First-principles data

1. tetragonal NbRh2Si (P4/mmm, No. 123): r2SCAN field gradient Vzz (Si) -1.67 ×10²¹ V/m², field gradient's asymmetry (Si) 0.00
2. rhombohedral Br8Ca3Hg (R-3m, No. 166): r2SCAN+rVV10 field gradient Vzz (Ca) 0.71 ×10²¹ V/m², field gradient's asymmetry (Ca) 0.26, quadrupole coupling size (Ca) 0.702 MHz, highest NQR line (Ca) 0.150 MHz
3. Pt2Bi3Te (P21): r2SCAN+rVV10 field gradient Vzz (Te) -8.92 ×10²¹ V/m², field gradient's asymmetry (Te) 0.03
4. triclinic C10H17N3PbS2 (P-1, No. 2): r2SCAN+rVV10 field gradient Vzz (Pb) 8.47 ×10²¹ V/m², field gradient's asymmetry (Pb) 0.91
5. monoclinic La2NiO6Rh (C2/m, No. 12): r2SCAN+U field gradient Vzz (La) 14.0 ×10²¹ V/m², field gradient's asymmetry (La) 0.93, quadrupole coupling size (La) 69.6 MHz, highest NQR line (La) 13.5 MHz, field gradient Vzz (Ni) 0.23 ×10²¹ V/m², field gradient's asymmetry (Ni) 0.41
6. triclinic C11H10Cl2N2NiO (P-1, No. 2): r2SCAN+rVV10 field gradient Vzz (Ni) 9.55 ×10²¹ V/m², field gradient's asymmetry (Ni) 0.18, quadrupole coupling size (Ni) 37.4 MHz, highest NQR line (Ni) 18.8 MHz, field gradient Vzz (O) 13.3 ×10²¹ V/m², field gradient's asymmetry (O) 0.10
7. monoclinic CuSe6Y3 (P21/m, No. 11): r2SCAN field gradient Vzz (Cu) -2.11 ×10²¹ V/m², field gradient's asymmetry (Cu) 0.47, quadrupole coupling size (Cu) 11.2 MHz, highest NQR line (Cu) 5.80 MHz
8. orthorhombic NRhTi3 (Cmcm, No. 63): r2SCAN field gradient Vzz (Rh) -5.85 ×10²¹ V/m², field gradient's asymmetry (Rh) 0.57, field gradient Vzz (N) 0.34 ×10²¹ V/m², field gradient's asymmetry (N) 0.84, quadrupole coupling size (N) 0.168 MHz, highest NQR line (N) 0.162 MHz
9. orthorhombic Cs2PtSe2 (Immm, No. 71): r2SCAN+rVV10 field gradient Vzz (Cs) 8.12 ×10²¹ V/m², field gradient's asymmetry (Cs) 0.94, quadrupole coupling size (Cs) 0.673 MHz, highest NQR line (Cs) 0.131 MHz, field gradient Vzz (Se) -24.3 ×10²¹ V/m², field gradient's asymmetry (Se) 0.45
10. Tl3ThNp2Te6 (C2/m): r2SCAN+rVV10 field gradient Vzz (Th) -2.55 ×10²¹ V/m², field gradient's asymmetry (Th) 0.17, quadrupole coupling size (Th) 192 MHz, highest NQR line (Th) 57.3 MHz
11. tetragonal ClI4In5 (I4, No. 79): r2SCAN+rVV10 field gradient Vzz (I) 5.77 ×10²¹ V/m², field gradient's asymmetry (I) 0.70, quadrupole coupling size (I) 95.9 MHz, highest NQR line (I) 26.7 MHz, field gradient Vzz (Cl) 4.42 ×10²¹ V/m², field gradient's asymmetry (Cl) 0.00
12. hexagonal B4MgSc (P6/mmm, No. 191): r2SCAN field gradient Vzz (Sc) 1.46 ×10²¹ V/m², field gradient's asymmetry (Sc) 0.00, quadrupole coupling size (Sc) 7.77 MHz, highest NQR line (Sc) 1.67 MHz, field gradient Vzz (Mg) -0.19 ×10²¹ V/m², field gradient's asymmetry (Mg) 0.00
13. tetragonal CoTaZn2 (P4mm, No. 99): r2SCAN field gradient Vzz (Ta) 11.3 ×10²¹ V/m², field gradient's asymmetry (Ta) 0.00, quadrupole coupling size (Ta) 866 MHz, highest NQR line (Ta) 186 MHz, field gradient Vzz (Co) -0.47 ×10²¹ V/m², field gradient's asymmetry (Co) 0.00
14. InSbBr4 (C2/c): r2SCAN+rVV10 field gradient Vzz (In) 2.42 ×10²¹ V/m², field gradient's asymmetry (In) 0.59, quadrupole coupling size (In) 45.2 MHz, highest NQR line (In) 7.32 MHz, field gradient Vzz (Sb) -16.3 ×10²¹ V/m², field gradient's asymmetry (Sb) 0.30
15. cubic Fe6La12Sn (Im-3, No. 204): r2SCAN field gradient Vzz (Sn) 1.81 ×10²¹ V/m², field gradient's asymmetry (Sn) 0.63
16. hexagonal Ge2KO9V3 (P63/mmc, No. 194): r2SCAN+U field gradient Vzz (K) -3.34 ×10²¹ V/m², field gradient's asymmetry (K) 0.03, quadrupole coupling size (K) 4.87 MHz, highest NQR line (K) 2.44 MHz, field gradient Vzz (Ge) 3.36 ×10²¹ V/m², field gradient's asymmetry (Ge) 0.15